optB86b-vdW on r2SCAN geometries gives beryllium impurity atoms dissolved in tungsten semicarbide (No. 162) (chemical potentials bounded by the elemental phases or spontaneous vacancy formation, competing compounds not considered) (remark: the same calculation in r2SCAN missed its lab check) an equilibrium activation energy Q for diffusion via W vacancies in the W-rich limit, measured from its lowest-energy site of 4.00 eV and an activation energy for W-vacancy-mediated diffusion at equilibrium under C-rich conditions, referenced to the most stable site of 3.92 eV.
RPBE on r2SCAN geometries gives vacancy-mediated migration of zirconium in titanium diboride (No. 191) (Ti-site species + V_Ti pair, chemical-potential range cut off by elemental precipitation or spontaneous vacancies, stability against other compounds not imposed) (remark: the same calculation in r2SCAN missed its lab check; may not be converged with the cell's size; diffusion in real samples may be far faster) an Ea for diffusion, equilibrium cv, Ti-rich of 11.04 eV and an Ea for diffusion, equilibrium cv, B-rich of 7.93 eV.
GGA-PBEsol gives the band of the antisymmetric deformation of CH3 bonded to C (4 modes per cell) at the reacting site after the step ZnEt2 → ZnEt* + Et* on bare Ir(111) (1.0 nm² cell) (remark: not checked against measurements; the product may have lower forms) an infrared band strength per cell for out-of-plane polarisation of 1.5 km/mol.
RPBE on rescaled r2SCAN geometries gives mode I cleavage on (100) in nickel monosilicide (No. 62) (structure type: MnP, cell edges: b < a < c, plane spacing at cut: 0.73 Å, termination: Si (both sides)) (remark: not checked against measurements; may depend on the slab's thickness) a relaxed work of separation W_sep in the 1×1 surface cell (both surfaces combined) of 3.81 J/m².
r2SCAN+rVV10 with HSE06 band edges gives Pb on Ge's site in alpha-GeSe (Pnma) (with the pure elements as reservoirs) (remark: not checked against measurements) a defect formation energy at mid-gap of -0.74 eV and a thermodynamically stable charge state at EF = E_VBM + Eg/2 of 0.00 e.
RPBE//r2SCAN+rVV10 predicts that the reaction GeH4(g) + H* → GeH3* + H2(g) (exchange with a surface group; the molecule's Ge atom gives one of its own H atoms to the leaving group, and takes the surface's) at a surface Sn atom next to Ge on Ge(001)-(2×1):H (surface cell area 2.56 nm²) (remark: not checked against measurements; the path's product lies well above the lowest) has a reverse barrier from the adsorbed products of 1.45 eV.
ωB97X-D3(BJ) predicts that the product complex for the gas-phase protonolysis reaction WH3(O)F + H2 → WH4(O) + HF (multiplicity: singlet) has a H-F internuclear distance for the bond formed in going from reactants to products of 0.94 Å and a H-F MBO (bond formed on reaction) of 0.91.
TASK on r2SCAN geometries predicts that anatase TiO2 (I41/amd) with Sb/(Sb+Ti) = 6.25% (1.8×10²¹ cm⁻³) (neutral dopants in a periodic supercell, undoped r2SCAN lattice parameters, without SOC) (remark: the same calculation in HSE06 missed its lab check) has an electron optical effective mass of 1.16 m_0 and an ωp (unscreened) of 1.48 eV.
HSE06 on r2SCAN geometries predicts that an In atom (neighbours O at 2.06, 2.11, 2.17 and 2.19 Å; H at 1.81 Å; nearest metal Zn at 3.01 Å; 1.81 Å from the defect) at an O vacancy holding one H (charge -1; as H on metal; the missing O was bonded to 3 In; nearest metals In at 1.9 Å, In at 2.2 Å, In at 2.2 Å, Zn at 3.5 Å and Zn at 3.5 Å) in amorphous multicomponent oxide with In, Ga and Zn cations in a mole ratio of 3:1:2 (remark: such values missed their lab check, which had only other elements; a learned potential made the glass; it may ionize in a larger cell; metals trap two of the electrons, and in HSE06 such forms are almost never as stable as charge +1; includes a lasting rearrangement of the glass) has a nuclear quadrupole interaction constant C_Q(¹¹⁵In) of 236 MHz and a ηQ of 0.73.
PBEsol on rescaled r2SCAN geometries predicts that an oxygen interstitial defect in zirconium disilicide (No. 63) (most stable position, O coordination: 1 Si + 1 Zr, O source: O2(g)) (remark: not checked against measurements) has a solution energy without ZPE correction of -1.14 eV and a solution energy with zero-point vibrational energy (ZPVE) evaluated at the r2SCAN level of -1.10 eV.
PBE0-D3(BJ)/SMD//B3LYP-D4 predicts that Si–Si bond scission by aqueous HF2⁻ in Si(OH)3-Si(GeH3)3 (SiGe cluster model) (1 M etchant, 3 more waters treated explicitly, associative channel) (remark: this method missed its lab check) has a G_rel of the reactant complex (RC) at 25 °C, with the infinitely separated reactants set to zero of 3.5 kJ mol⁻¹, a ΔG of TS1 for Si-F bond formation at 25 °C with respect to the separate reactants of 54.2 kJ mol⁻¹, a ΔG of the first intermediate (adduct) vs. separated reactants at 25 °C of 27.1 kJ mol⁻¹, a free energy of intermediate 2, with the bond cleaved and a new group on the centre, relative to the isolated reactants at 25 °C of 3.4 kJ mol⁻¹, a free energy of the third transition state (2 hydrogen transfers) relative to the isolated reactants at 25 °C of 24.7 kJ mol⁻¹ and a ΔG of the product complex vs. separated reactants (25 °C) of -74.1 kJ mol⁻¹.
r2SCAN-D4/SMD//B3LYP-D4 predicts that ClO⁻-driven aqueous oxidation of Si-H in the Si(OSiH3)(SiH3)2-H model cluster of native silicon oxide (1 M etchant, +3 explicit H2O, multi-step oxidation) (remark: this method missed its lab check; only the oxidant's O transfer was searched, and its Cl transfer may be much faster) has a Gibbs free energy of activation ΔG‡ at 25 °C for the greatest climb from the reactants or any previously reached minimum of 32.7 kJ mol⁻¹ and a base-10 logarithm of the per-bond Eyring rate in s⁻¹ at 25 °C and an etchant concentration of 1 mol L⁻¹ of 7.1.
r2SCAN+rVV10 gives a single W adatom on two layers of pseudomorphic Ta on Mo(110) (remark: the added element's arrangement is assumed) a d_min(adatom–Ta) at the lowest-energy adsorption site of 2.50 Å, an adsorption height at the most stable site, measured from the clean surface's topmost atom of 1.77 Å, a net atomic charge from Bader analysis at the most stable site of -0.57 e and a magnitude of the adatom's Hirshfeld magnetic moment (spin only) at the lowest-energy site of 0.00 Bohr magnetons.
r2SCAN+rVV10 gives the etch step (*N)3SiF + CH3F(g) → (*N)2SiF2 + *N(CH3) (CH3F breaking the Si-N back bond) on a-Si3N4 with coverages of 4.3 nm⁻² for F and 4.3 nm⁻² for NH (cleavage of the 1.80 Å bond of the Si initially coordinated by F at 1.58 Å and N at 1.73, 1.77 and 1.80 Å, cell area 1.16 nm²) (remark: this method missed its lab check on barriers; a lower path may exist; a structure isn't fully relaxed; its edge-sharing tetrahedra may be unusually reactive; one patch of a glass that a learned potential made; one site of one small amorphous model; the surface is metastable, as it has a lower form) a reaction barrier measured from the adsorbed initial state of 2.25 eV, an ETS (relative to separated reactants) of 1.85 eV, an Ea,rev of 3.05 eV and an overall activation energy (maximum energy increase from any state to any subsequent state) of 2.25 eV.
r2SCAN-D4//ωB97X-D3(BJ) predicts that the gas-phase oxidative addition Pt(CH3)2(CO)2 + H2O → PtH(CH3)2(OH)(CO)2 (remark: the same calculation in ωB97M-V missed its lab check on activation energies) has a singlet TS enthalpy relative to isolated reactants (T = 298 K) of 251.0 kJ mol⁻¹.
r2SCAN+rVV10 predicts that a single P adatom on Mg(0001) has a d_min(adatom–Mg) at the lowest-energy adsorption site of 2.44 Å, an adsorption height at the most stable site, measured from the clean surface's topmost atom of 1.42 Å and a magnitude of the adatom's Hirshfeld magnetic moment (spin only) at the lowest-energy site of 0.00 Bohr magnetons.
rev-vdW-DF2//r2SCAN+rVV10 gives AlN(0001), with OH on three in four of the top Al atoms and H2O on the rest, after adsorbing 4.0 HCl per nm² (1.00 nm² cell) (remark: a rebuilt layer, which a real surface needn't reach; the polar slab has an unscreened field; the starting surface has a lower form) a vacuum potential energy step change from the unmodified surface, relative to the deep-slab potential of 0.95 eV.
HSE predicts that a Hf atom (bonded to 5 O at 1.95 to 2.16 Å and 1 H at 2.04 Å; bonded to the added H; 0.6 Å into the amorphous HfO2 from the interface) at an O vacancy with added H (charge -1; 1.5 Å into the amorphous HfO2 from the interface) in a stack of amorphous HfO2/amorphous SiO2 heterostructure (remark: one small model of the interface) has a net charge on Hf from ground-state IAO population analysis of 1.56 e.
RPBE at r2SCAN's lattice predicts that beryllium substituting for gallium next to fluorine substituting for oxygen in β-gallia (No. 12) (charge 0, at a 4-fold site of Ga and a 3-fold site of O, Cs symmetry, local vibrational mode: the 2nd highest of 2) (remark: its lab check passed, but had no case like this; may lie within the host's longitudinal optical band) has a harmonic wavenumber of 818 cm^-1.
LAK on r2SCAN+rVV10 geometries gives N_S-doped HfS2 (P-3m1) at 5.56% site fraction, 1.7×10²¹ N/cm³ (periodically doped bulk layered solid, neutral dopants, cell held at the pristine r2SCAN+rVV10 size and shape, no spin-orbit interaction) (remark: the same calculation in HSE06 missed its lab check) a hole optical effective mass along c from the rigid bands of the pristine host at equal carrier density of 0.611 m_0 and a m_opt,⊥c of the pristine host under rigid-band hole doping to the same carrier concentration of 1.26 m_0.
ωB97M-V/C-PCM//B3LYP-D4 gives the aqueous cleavage of the Ge-Si bond of Ge(OH)3-SiH3 (a cluster model of SiGe) by HF (3 further explicit waters, etchant at 1 mol/L, associative path) (remark: this method missed its lab check) a G_rel of the reactant complex (RC) at 25 °C, with the infinitely separated reactants set to zero of 14.5 kJ mol⁻¹.
DD-r2SCAN predicts that nitrogen substituting for phosphorus next to a phosphorus-on-indium antisite in zinc-blende indium(III) phosphide (ground-state configuration in each charge state) has a lowest eigenvalue of the elastic dipole tensor in charge state 0 (positive for lattice expansion) of -18.5 eV, an intermediate eigenvalue of the elastic dipole tensor in charge state 0 (positive for lattice expansion) of -18.5 eV and a maximum eigenvalue of the elastic dipole tensor Pij for q = 0 (positive = expansive) of 0.7 eV.
LAK ΔSCF on r2SCAN geometries predicts that a Ti atom (bonded to 2 C at 2.19 to 2.21 Å, 3 Al at 2.64 to 2.93 Å and 1 Hf at 3.23 Å; bonded to the added C; in the electrode's outer plane) at C on O's site (1.5 Å outside the electrode's outer plane) in a stack of monoclinic HfO2(001) between Ti3AlC(001) electrodes (remark: atoms' shifts narrowly missed their lab check; one small model of the interface; atoms move off their sites; the stack's own moments are left out) has a Ti 2p chemical shift relative to the same atom in the absence of the defect of -0.24 eV.
r²SCAN gives an O atom (bonded to 3 In and 1 Ga at 1.89 to 2.49 Å) in amorphous multicomponent oxide with In, Ga and Zn cations in a mole ratio of 1:2:1 (defect-free, melt-quenched sample 7) (remark: such values missed their lab check; a learned potential made the glass) an electric quadrupole coupling constant C_Q of the O-17 nucleus of -1.59 MHz and a ηQ of 0.72.